DFT results

## Si(100)-(2×1)-H with singly H-terminated dimer atoms, reaction Si-H* + SiH(NMe2)3 → Si-SiH(NMe2)2* + HNMe2 (ligand exchange on a hydrogen-ended surface), cell cross-section 1.18 nm² parallel to the surface
r²SCAN+rVV10 results
ZPE contribution to the surface reaction barrier Ea, referenced to the adsorbed reactant: 0.13 eV
zero-point vibrational energy (ZPVE) correction to the TS energy, relative to the separated reactants: 0.14 eV
ΔE_ZPE of adsorption, prior to reaction: 0.01 eV
ΔZPE of reaction (separated reactants → separated products): 0.06 eV

## hydroxylated α-quartz SiO2(0001) (9.7 geminal silanols/nm²), etch step (*O)SiF3 + HBr(g) → *OH + SiBrF3(g) (HBr breaking the last Si-O back bond; once the site has reacted with 1 HF), computational cell spanning 1.44 nm² in the surface plane
r²SCAN+rVV10 results
zero-point contribution to the activation barrier measured from the adsorbed reactant: 0.06 eV
zero-point vibrational energy (ZPVE) contribution to the transition state energy relative to isolated reactants: 0.11 eV
ΔZPE_ads (before reaction): 0.05 eV
ΔZPE of reaction (isolated reactants to isolated products): 0.11 eV